compound	space group	system	theory	remark	result
Ta3N5	Cmcm	As on Ta's site, site 8f at 0 0.13 0.56	r2SCAN with HSE06 band edges	further charges may be stable	(4+/0) transition level above the valence band 0.69 eV; (4+/0) transition level below the conduction band 1.55 eV; (0/2-) transition level above the valence band 1.80 eV; (0/2-) transition level below the conduction band 0.43 eV
stannous telluride (SnTe)	Pnma	Te_Sn	HSE06	-	(0/2-) transition level above the valence band 0.44 eV; (0/2-) transition level below the conduction band 0.03 eV
CaMg2N2	P-3m1	Ca vacancy	HSE06	further charges may be stable	(-/2-) double acceptor level above the valence band 0.48 eV; (-/2-) double acceptor level below the conduction band 2.78 eV
Ag2InAlTe4	I-4	Ni_In	HSE06	-	(0/-) acceptor level above the valence band 0.12 eV; (0/-) acceptor level below the conduction band 1.40 eV; (-/2-) double acceptor level above the valence band 1.47 eV; (-/2-) double acceptor level below the conduction band 0.05 eV